Calculated properties

[DFT-r2SCAN] tetragonal HfV₂WO₁₀ (P4), Va_V (q = 0) center, periodic cell with 28 atoms: mean outward relaxation of the nearest neighbours around the defect = -0.023 Å, maximum host-atom displacement = 2.218 Å